[DFT-PBEsol] ReTe2 in Pa-3: unit-cell parameter a = 6.462 Å, ρ = 10.87 g/cm³, mean nearest-neighbour (NN) spacing = 2.663 Å [observed: ReTe2 (orthorhombic, Pbca): density 9.712 g/cm³ (X-ray density)]